Simulation summary

short-circuited TiN(111)/Hf0.5Zr0.5O2(001)/TiN(111) capacitor with a polar Pca2_1 film and Ti-terminated electrodes, 8 cation planes thick, ordered alloy, rock-salt TiN strained to fit the film, single domain, polarization counted from cubic fluorite, with Ge in place of all the outermost cations at its top interface, polarized away from the top interface by r²SCAN+rVV10 (remark: not checked against measurements; the film became distorted at an interface) -> avg. out-of-plane polar cation–anion offset (bulk) 0.29 Å